{"compound": "Ba2ZnSnN", "space_group": "P21/m", "method": "r2SCAN+rVV10", "magnetization [T]": 0.029, "degree of spin polarisation at the Fermi energy [%]": -64}
{"compound": "CsAmS2", "space_group": "R-3m, No. 166", "method": "r2SCAN+rVV10", "magnetization [T]": 0.58, "degree of spin polarisation at the Fermi energy [%]": 100}